Computed values

r2SCAN run on LiLa2FeO6 (R-3) (remark: not the ground state) finished: effective mass of electrons = 1.50 m_e
OFR2 run on trigonal In₂Al₄As₅Bi (P3m1), -1.5% biaxial strain in the (0001) plane finished: mean atomic volume = 25.2 Å³/atom
SCAN run on tetragonal Ni₅In₂Pb (I4/mmm) finished: calculated energy gap = 0.00 eV
PBEsol run on orthorhombic Zn₄SSe₃ (Amm2), -0.5% uniaxial strain along [010] finished: mean atomic volume = 21.5 Å³/atom
PBEsol run on orthorhombic In₄PAsSb₂ (Aem2) finished: E_form = -0.12 eV/atom
rev-vdW-DF2 run on rhombohedral Lu₂CCl₂ (R3̄m) (remark: doubtful) finished: directionally averaged hole effective mass (harmonic mean) = 0.921 m_e
r²SCAN+D3(BJ) run on monoclinic Al₃GaGe₄Se₄ (Pm) finished: mean atomic volume = 24.1 Å³/atom
PBE0-1/3 run on tetragonal Ta₄Ir₅P₅ (I4̄), at 2 GPa finished: calculated energy gap = 2.89 eV
r2SCAN run on tetragonal WCo₄ (I4/m) finished: D(E) averaged from about 0.2 eV below to about 0.2 eV above EF = 0.852 states/eV per atom, spin polarisation near the Fermi level = -66.53 %, maximum atom-resolved spin moment = 1.415 Bohr magnetons
LDA run on orthorhombic Ru₃Al₂B₂ (Cmmm) finished: D(E) averaged from about 0.2 eV below to about 0.2 eV above EF = 0.410 states/eV per atom
PBEsol run on CsCl-type SrTe, at 1 GPa (remark: doubtful: the gap is so narrow that the bands may be inverted) finished: directionally averaged hole effective mass (harmonic mean) = 0.241 m_e
TASK run on tetragonal Rb₂FeF₅ (P4/mmm) finished: maximum atom-resolved spin moment = 4.340 Bohr magnetons; vs expt.: Rb2FeF5 (Pnma): ordered moment 3.5 μB (for Fe, extrapolated to 0 K)